Computed values

* aqueous conversion of [Hf(H2NSO3)(OH)3(H2O)2] (distorted octahedral, singlet, ligand bound by 1 sulfuryl O) to [Hf(H2NSO3)(OH)3(H2O)3] (pentagonal bipyramidal, singlet, ligand bound by 1 sulfuryl O), balanced by liquid water; ligand, in any protonation state: sulfamate: r2SCAN-D4/SMD//B3LYP-D4 with no outer waters (remark: not checked against measurements) standard Gibbs energy change at 25 °C 26.2 kJ/mol
* hydrogen-passivated Si0.5Ge0.5(100)-2×1 surface with a single H bonded to every dimer atom, etch step (*Ge)(*GeH)(*Si)SiF + HF(g) + H2O(g) → (*GeH)(*Si)SiF2 + *GeH + H2O(g) (HF breaking the Si-Ge back bond, with H2O as the proton's relay), at the Si that starts bonded to F at 1.61, Si at 2.36, Ge at 2.39 and Ge at 2.46 Å, whose 2.39 Å bond breaks, 1.22 nm² cell: rev-vdW-DF2//r2SCAN+rVV10 (remark: r2SCAN+rVV10 missed its lab check on barriers; a higher saddle may lie on the way; one random arrangement of the alloy; the saddle covers only a later part of the step) activation barrier (from the adsorbed state) 1.05 eV, transition-state energy (relative to the separated reactants) 0.21 eV
* sinoite (Si2N2O), Cr at the Si position (Cr_Si), in its lowest form at each charge: DFT (r2SCAN) (remark: the supercell may bias an open shell's anisotropy; not checked against measurements) slope of the formation energy with tensile biaxial strain in the (001) plane (charge -1, Fermi level at the valence band top) -181 meV/%, slope of the formation energy with tensile strain under uniaxial stress along [100] (charge -1, Fermi level at the valence band top) -105 meV/%
* pristine Cu(111), surface Cu atom (bonded to 9 Cu, and to O of the adsorbate; 0.1 Å above the adsorbate-free surface's top heavy atom; one of 5 alike) beside reacted Ge(OMe)4 (split into C3H9GeO3 (on Cu) and CH3O (on Cu)), coverage 1.14 per nm²: r2SCAN ΔSCF on r2SCAN+rVV10 geometries (remark: its lab check passed, but had no case like this; other products may be lower) core-level Cu 2p3/2 binding energy (from the Fermi level, calibrated to one measured line) 932.45 eV, core-level Cu 2p3/2 binding-energy shift (relative to the substrate's own line) -0.35 eV, initial-state part of the Cu 2p3/2 shift (relative to the substrate's own line) -0.38 eV, final-state (screening) part of the Cu 2p3/2 shift (relative to the substrate's own line) 0.03 eV
* tetragonal (P42/nmc) Hf0.5Zr0.5O2 co-doped with La on 6.25% and Ce on 3.12% of the cation sites, with compensating vacancies on 1.56% of the O sites, stress-free, one quasi-random Zr15Hf14La2CeO63 cell: hybrid DFT (HSE06) (remark: not checked against measurements) shortest edge of the pseudocubic cell 5.119 Å, middle edge of the pseudocubic cell 5.128 Å, longest edge of the pseudocubic cell 5.202 Å
* gaseous W(CO)2(PH3)⁺, doublet, cation of: dicarbonyl(phosphine)tungsten: ωB97X-D3(BJ) (remark: a ground state's spin is unsure) zero-point energy 1.223 eV
* Li + Mg system (two neutral atoms in free space), lowest electronic state found, relative to the separate atoms: scalar-relativistic PBE0 (remark: not checked against measurements) interaction energy (0.05 Å apart) 7509.4 eV, interaction energy (0.07 Å apart) 4827.3 eV, interaction energy (0.1 Å apart) 2908.6 eV, interaction energy (0.125 Å apart) 2056.6 eV, interaction energy (0.15 Å apart) 1516.4 eV, interaction energy (0.2 Å apart) 901.0 eV
* bare Pt(111) surface, one impact of a neutral 6.8 eV Xe atom, incident at 45° from the normal, on a line that passes 1.31 Å from Pt at the top and 1.61 Å from Pt at the top, slab at 0 K, at the moment of the greatest force on the projectile: r2SCAN+rVV10 on r2SCAN geometries (remark: not checked against measurements; one trajectory, not a mean) potential energy (relative to the slab at rest and the projectile far away) 2.28 eV
* indium gallium zinc oxide (InGaZnO4) (P2/m, monoclinic), H–F defect pair (H_i–F_i), Ga and Zn ordered in rows, charge 0, C1 symmetry, local vibrational mode: the 2nd highest of 6, a bend or wag of H across its bond to O: DFT (r2SCAN) isotope shift of the harmonic wavenumber (¹⁸O in place of ¹⁶O at an O 0.97 Å from the defect's H) -3.0 cm-1
* non-crystalline Si3N4 with 4.3 surface NH2 and 4.3 surface NH per square nanometer, reaction N-H* + Ru(EtCp)2 → N-Ru(EtCp)* + EtCpH (Ru(EtCp)2 = bis(ethylcyclopentadienyl)ruthenium) at a full inhibitor layer of benzotriazole (bound by benzotriazole + NH2* → C6H4N3* + NH3; 3.4 per nm²), less one molecule per cell,, 1.16 nm² cell, gas at 10 Pa: transition-state theory on ωB97M-V//r2SCAN+rVV10 (remark: not checked against measurements; its edge-sharing tetrahedra may be unusually reactive; one patch of a glass that a learned potential made; the slab has a lower form; with estimated vibrations) log10 of the net rate per site in s⁻¹, ignoring competing reactions (150 °C) -25.7, log10 of the net rate per site in s⁻¹, ignoring competing reactions (250 °C) -20.5, log10 of the net rate per site in s⁻¹, ignoring competing reactions (350 °C) -17.5
* bare Ir(111), Cl atom (bonded to Al) of intact adsorbed AlCl3, coverage 0.98 per nm²: r2SCAN+rVV10 bond length Cl-Al 2.10 Å, height above the adsorbate-free surface's top heavy atom 4.0 Å
* TaN(001)/a-HfO2/TaN(001) stack with an interstitial H, 3.2 Å inside the electrode from interface 1, 8.0×10¹³ per cm²: LAK (remark: one site in one model; includes a wider rearrangement of the stack; only its sign was checked against measurements) shift of the electron barrier (positive if the effective work function rises) -0.02 eV